First-principles data

1. zircon-type scandium(III) phosphate: r2SCAN with independent particles and HSE06's gap, at 589 nm birefringence Δn at 589 nm for a photon energy below the direct gap 0.101, refractive index at 589 nm (for photon energies below the direct gap) 1.83
2. hexagonal YGaO3 (space group P6_3cm, no. 185): r2SCAN with independent particles and HSE06's gap, at 589 nm birefringence Δn at 589 nm for a photon energy below the direct gap 0.007, refractive index at 589 nm (for photon energies below the direct gap) 1.94
3. InGa3N4 (space group Cm): r2SCAN with independent particles and G0W0's gap, at 589 nm birefringence Δn at 589 nm for a photon energy below the direct gap 0.035, refractive index at 589 nm (for photon energies below the direct gap) 2.44
4. double perovskite barium zinc tungstate: r2SCAN with independent particles and HSE06's gap, at 589 nm birefringence Δn at 589 nm for a photon energy below the direct gap 0.000, refractive index at 589 nm (for photon energies below the direct gap) 2.18
5. tetragonal ZnBeTe2 (space group P-4m2, no. 115): r2SCAN with independent particles and HSE06's gap, at 589 nm birefringence Δn at 589 nm for a photon energy below the direct gap 0.029, refractive index at 589 nm (for photon energies below the direct gap) 2.89
6. cubic Sr3Y2Ge3O12 (space group Ia-3d, no. 230): r2SCAN with independent particles and HSE06's gap, at 589 nm birefringence Δn at 589 nm for a photon energy below the direct gap 0.000, refractive index at 589 nm (for photon energies below the direct gap) 1.80
7. hexagonal Mg3ReH7 (space group P6_3/mmc, no. 194): r2SCAN with independent particles and HSE06's gap, at 589 nm birefringence Δn at 589 nm for a photon energy below the direct gap 0.048, refractive index at 589 nm (for photon energies below the direct gap) 2.23
8. orthorhombic ScGaN2 (space group Pna2_1, no. 33): r2SCAN with independent particles and HSE06's gap, at 589 nm birefringence Δn at 589 nm for a photon energy below the direct gap 0.017, refractive index at 589 nm (for photon energies below the direct gap) 2.41
9. ScAl2CON (space group P3m1): r2SCAN with independent particles and HSE06's gap, at 589 nm birefringence Δn at 589 nm for a photon energy below the direct gap 0.139, refractive index at 589 nm (for photon energies below the direct gap) 2.40
10. triclinic BaGa2SiS6 (space group P1, no. 1): r2SCAN with independent particles and HSE06's gap, at 589 nm birefringence Δn at 589 nm for a photon energy below the direct gap 0.050, refractive index at 589 nm (for photon energies below the direct gap) 2.36
11. orthorhombic Li5AsSe4Br2 (space group Amm2, no. 38): r2SCAN with independent particles and HSE06's gap, at 589 nm birefringence Δn at 589 nm for a photon energy below the direct gap 0.121, refractive index at 589 nm (for photon energies below the direct gap) 2.37
12. hexagonal InAlO3 (space group P6_3/mmc, no. 194): r2SCAN+rVV10 with independent particles and HSE06's gap, at 589 nm birefringence Δn at 589 nm for a photon energy below the direct gap 0.043, refractive index at 589 nm (for photon energies below the direct gap) 1.87
13. orthorhombic MgVO3 (space group Cmcm, no. 63): r2SCAN+U with independent particles and r2SCAN+U's gap, at 589 nm birefringence Δn at 589 nm for a photon energy below the direct gap 0.277, refractive index at 589 nm (for photon energies below the direct gap) 1.98
14. monoclinic Ba2Cr2Ti4O13 (space group C2/m, no. 12): r2SCAN+U with independent particles and r2SCAN+U's gap, at 589 nm birefringence Δn at 589 nm for a photon energy below the direct gap 0.166, refractive index at 589 nm (for photon energies below the direct gap) 2.37
15. scheelite-type hafnium germanate: r2SCAN with independent particles and HSE06's gap, at 589 nm birefringence Δn at 589 nm for a photon energy below the direct gap 0.051, refractive index at 589 nm (for photon energies below the direct gap) 2.03
16. cubic MgZn3S4 (space group P-43m, no. 215): r2SCAN with independent particles and HSE06's gap, at 589 nm birefringence Δn at 589 nm for a photon energy below the direct gap 0.000, refractive index at 589 nm (for photon energies below the direct gap) 2.28
17. monoclinic Bi6TiO8(PO4)2 (space group C2, no. 5): r2SCAN with independent particles and HSE06's gap, at 589 nm birefringence Δn at 589 nm for a photon energy below the direct gap 0.063, refractive index at 589 nm (for photon energies below the direct gap) 2.18
18. monoclinic rubidium lanthanum tungstate (RbLaW2O8) (space group C2/m, no. 12): r2SCAN with independent particles and HSE06's gap, at 589 nm birefringence Δn at 589 nm for a photon energy below the direct gap 0.025, refractive index at 589 nm (for photon energies below the direct gap) 2.05
19. orthorhombic Zr3O3N2 (space group Cmcm, no. 63): r2SCAN+rVV10 with independent particles and HSE06's gap, at 589 nm birefringence Δn at 589 nm for a photon energy below the direct gap 0.341, refractive index at 589 nm (for photon energies below the direct gap) 2.30
20. Al2O3 (space group Pbcn): r2SCAN with independent particles and HSE06's gap, at 589 nm birefringence Δn at 589 nm for a photon energy below the direct gap 0.003, refractive index at 589 nm (for photon energies below the direct gap) 1.75
21. triclinic CuNbO3F (space group P-1, no. 2): r2SCAN+U with independent particles and r2SCAN+U's gap, at 589 nm birefringence Δn at 589 nm for a photon energy below the direct gap 0.426, refractive index at 589 nm (for photon energies below the direct gap) 2.38
22. NiSnO3 (space group R-3): r2SCAN+U with independent particles and r2SCAN+U's gap, at 589 nm birefringence Δn at 589 nm for a photon energy below the direct gap 0.019, refractive index at 589 nm (for photon energies below the direct gap) 2.17
23. rhombohedral dizinc stannate (Zn2SnO4) (space group R-3, no. 148): r2SCAN with independent particles and HSE06's gap, at 589 nm birefringence Δn at 589 nm for a photon energy below the direct gap 0.024
24. orthorhombic NiTe2O5 (space group Pnma, no. 62): r2SCAN+U with independent particles and r2SCAN+U's gap, at 589 nm birefringence Δn at 589 nm for a photon energy below the direct gap 0.176, refractive index at 589 nm (for photon energies below the direct gap) 2.33
25. alpha-zinc molybdenum oxide: r2SCAN with independent particles and HSE06's gap, at 589 nm birefringence Δn at 589 nm for a photon energy below the direct gap 0.021, refractive index at 589 nm (for photon energies below the direct gap) 1.98
26. Bi2(SO4)3 (space group R-3): r2SCAN with independent particles and HSE06's gap, at 589 nm birefringence Δn at 589 nm for a photon energy below the direct gap 0.013, refractive index at 589 nm (for photon energies below the direct gap) 1.69
27. orthorhombic Pb(C3H2O2N3)Br·H2O (space group Pna2_1, no. 33): r2SCAN with independent particles and HSE06's gap, at 589 nm birefringence Δn at 589 nm for a photon energy below the direct gap 0.115, refractive index at 589 nm (for photon energies below the direct gap) 1.84
28. rhombohedral Ga3O3N (space group R-3m, no. 166): r2SCAN+rVV10 with independent particles and HSE06's gap, at 589 nm birefringence Δn at 589 nm for a photon energy below the direct gap 0.036, refractive index at 589 nm (for photon energies below the direct gap) 2.05
29. double perovskite NiMnIn2O6: r2SCAN+rVV10 with independent particles and HSE06's gap, at 589 nm birefringence Δn at 589 nm for a photon energy below the direct gap 0.045, refractive index at 589 nm (for photon energies below the direct gap) 2.54
30. monoclinic tetraboron carbide (B4C) (space group Cm, no. 8): r2SCAN+rVV10 with independent particles and HSE06's gap, at 589 nm birefringence Δn at 589 nm for a photon energy below the direct gap 0.056, refractive index at 589 nm (for photon energies below the direct gap) 2.66
31. orthorhombic InGa2AlO6 (space group Pna2_1, no. 33): r2SCAN with independent particles and HSE06's gap, at 589 nm birefringence Δn at 589 nm for a photon energy below the direct gap 0.008, refractive index at 589 nm (for photon energies below the direct gap) 1.88
32. orthorhombic ZnGeN2 (space group Pna21): r2SCAN with independent particles and HSE06's gap, at 589 nm birefringence Δn at 589 nm for a photon energy below the direct gap 0.020, refractive index at 589 nm (for photon energies below the direct gap) 2.30